First-principles data

We ran r2SCAN ΔSCF on r2SCAN+rVV10 geometries on a surface W atom (bonded to 10 W, and to 2 F of the adsorbate; level with the adsorbate-free surface's top heavy atom) beside reacted SF6 (split into FS (on W) and 5 × F (on W)) on adsorbate-free W (110) facet (adsorbate coverage of 0.88 per nm²) (remark: its lab check passed, but had no case like this; other products may be lower) and found that its core-level W 4f7/2 binding energy (from the Fermi level, calibrated to one measured line) is 31.55 eV, its core-level W 4f7/2 binding-energy shift (relative to the substrate's own line) is 0.16 eV, its initial-state part of the W 4f7/2 shift (relative to the substrate's own line) is 0.39 eV and its final-state (screening) part of the W 4f7/2 shift (relative to the substrate's own line) is -0.23 eV.